Simulation summary

Within DFT-r2SCAN, HfCoIn (Cmcm) is found to have a rigidity modulus of 51 GPa and an E of 130 GPa.

Sr2MnSn2O8 (C2/m) was studied in r²SCAN+U, where its rigidity modulus equals 50 GPa and its E equals 131 GPa.

Within r²SCAN+rVV10, La6GeSb2 (Amm2) is found to have a rigidity modulus of 27 GPa and an E of 68 GPa.

Within DFT-r2SCAN, phenacite-type Ge3N4 is found to have a rigidity modulus of 88 GPa and an E of 230 GPa. In the lab, Ge3N4 (γ, spinel, Fd-3m) shows a shear modulus of 141 GPa (nanoindentation).

Within DFT-r2SCAN, Cs5Au6 (Cmmm) is found to have a rigidity modulus of 7 GPa and an E of 19 GPa.

FeB12S11O54 (P1) was studied in r²SCAN+rVV10, where its rigidity modulus equals 40 GPa and its E equals 90 GPa.

Within r²SCAN+rVV10, ordered KTe0.5S1.5 (P-3) is found to have a rigidity modulus of 9 GPa and an E of 23 GPa.

Within r²SCAN+U, spinel Co2GeO4 is found to have a rigidity modulus of 77 GPa and an E of 205 GPa.